Computed values

α-quartz SiO$_2$, magnesium-nitrogen pair (MgSi–NO), charge 0, spin 1/2, about C1 symmetry, nucleus: Si with 3 O at 1.59 to 1.62 Å and 1 N at 1.79 Å, 1.79 Å from the atom with the most spin
functional: r2SCAN on HSE06 geometries
spin density integrated over the atom's Voronoi cell: 0.009 electrons

adsorbate-free rutile-type SnO$_2$(110), reaction Sn* + HfCl4(g) → [1 Hf in Sn's place]* + SnCl4(g) at a top Sn atom (originally bonded to 5 O), 1.29 nm² supercell
functional: rev-vdW-DF2//r2SCAN+rVV10
remark: not checked against measurements; sensitive to the slab's thickness
conversion energy ΔE$_{conv}$: -0.97 eV

gaseous GaH2(SMe), name: dihydrido(methanethiolato)gallium
functional: ωB97X-D3(BJ)
distance from central Ga to ligand H: 1.557 Å
gallium–sulfur distance: 2.176 Å
angle subtended at Ga by two H atoms: 126 deg
∠H–Ga–S: 117 deg

surface Rh vacancy on Rh/Si-terminated RhSi(101) (MnP structure), terminating atoms displaced, lowest energy found at the periodicity of the truncated bulk
functional: PBEsol + transition-state theory with r2SCAN vibrations
remark: the same calculation in r2SCAN missed its lab check on pure metals' adatoms; a lower path may exist
log₁₀(D$_∥$ / cm² s⁻¹) of the defect at 300 °C, parallel to [010]: -18.3
log10 of the surface mass-transport diffusivity δD (cm³/s) at 100 °C along [010], stoichiometric crystal: -52.4
log10 of the surface mass-transport diffusivity δD (cm³/s) at 300 °C along [010], stoichiometric crystal: -37.6
log10 of the surface mass-transport diffusivity δD (cm³/s) at 400 °C along [010], stoichiometric crystal: -33.4

gaseous Ta(NEtMe)⁺, quartet, rearranged, cation of: (ethylmethylamido)tantalum
functional: PBE0-D3(BJ)//ωB97X-D3(BJ)
remark: the doublet is spin-contaminated, so the true gap may differ much; a ground state's spin is unsure
doublet–quartet electronic energy gap (E$_D$ − E$_Q$): 0.28 eV

HfNI on the mixed hafnium/nitrogen-terminated HfN (100) surface
functional: rev-vdW-DF2
remark: this method missed its lab check; the program warned about an electronic state
ΔE$_f$ [Hf(s), HI(g), NH$_3$(g), H$_2$(g) reference]: -2.50 eV

reaction Rh(CH2CHCH2)3(g) + 51/4 O2(g) → Rh(s) + 9 CO2(g) + 15/2 H2O(g)
functional: ωB97M(2) with measured sublimation enthalpies
remark: the same calculation in ωB97M-V missed its lab check
enthalpy change of the reaction at 298 K: -56.80 eV

bare (100) face of TiN, reaction [C5H7O2]* + WCl5 → Cl* + [C5H7O2]WCl4* at a full inhibitor layer of acetylacetone (enol) (bound by Hacac → C5H7O2* + ½ H2; 3.4 per nm²), surface cell area 1.78 nm²
functional: r2SCAN+rVV10
remark: not checked against measurements; the adsorbed precursor is ionized, so this holds only at about one per cell
E$_a$ from the adsorbed state: 2.05 eV

non-crystalline In–Ga–Zn oxide with [In]:[Ga]:[Zn] = 1:1:2, In atom (neighbours O at 2.15, 2.20, 2.20, 2.21, 2.22 and 2.54 Å; nearest metal Zn at 3.08 Å), sample 6, generated by quenching, no defect introduced
functional: r2SCAN ΔSCF
remark: not checked against measurements; a learned potential made the glass
In 3d core-level binding energy shift relative to the In average in the defect-free film: 0.16 eV

an O vacancy with added N near the interface of amorphous Al2O3 on bixbyite In2O3(001), 1.9 Å into the amorphous Al2O3 from interface 1
functional: r²SCAN
remark: one site in one model; shallow levels aren't counted
most stable charge state for E$_F$ at the bixbyite In$_2$O$_3$ VBM: 3 e
stable defect charge at E$_F$ − E$_{VBM}$ = E$_g$ in bixbyite In$_2$O$_3$: 0.00 e

amorphous Si3N4 with 4.3 NH2 and 4.3 NH per nm², reaction N-H* + Hf(OtBu)4 → N-Hf(OtBu)3* + tBuOH (Hf(OtBu)4 = tetrakis(tert-butoxo)hafnium) at a full inhibitor layer of butanal (bound by butanal → C4H8O*; 0.9 per nm²), 1.16 nm² cell, gas at 10 Pa
functional: transition-state theory on optB88-vdW//r2SCAN+rVV10
remark: not checked against measurements; its edge-sharing tetrahedra may be unusually reactive; one patch of a glass that a learned potential made; the separated products may be too high; the slab has a lower form; with estimated vibrations
log10 k in s⁻¹ for the product desorption step at 250 °C: 11.6

F_i in a-In-Ga-O (In:Ga = 1:1), site where it relaxes to a fluoride ion in charge state -1, F coordinated to two In atoms at 2.16 and 2.28 Å, E$_F$ at the CBM, relative to ½F$_2$
functional: DD-PBE0
remark: a learned potential made the glass; not checked against measurements; one site in one model
energy required to form the defect in charge state -1: -3.70 eV